Computed values

Task: estimate the r2SCAN meta-GGA result for orthorhombic AlBN2 (Pmn21, no. 31).
Answer: lowest ω_opt(Γ) (< 0 if imaginary) 295.1 cm⁻¹, average κL at room temperature 58.71 W/mK and mean κ_lat of the monoisotopic crystal at room temperature 59.93 W/mK

Task: estimate the r2SCAN meta-GGA result for tetragonal Cu2GaPSe4 (I-42m, no. 121).
Answer: lowest ω_opt(Γ) (< 0 if imaginary) 43.22 cm⁻¹